DFT results

Crystal; Space group; System; Theory; Average DOS within approximately ±0.4 eV of the Fermi level [states/eV per atom]
ordered MoCoGe0.25Si0.75; C2; arsenic atom occupying a silicon lattice site (AsSi) (site 1 of 2), 1 of 9 replaced; r²SCAN+SOC; 0.647